DFT results

| compound | space group | method | average volume per atom [Å³/atom] |
|---|---|---|---|
| ordered ZnS0.5Te0.5 | No. 160 | GGA-PBE | 24.6 |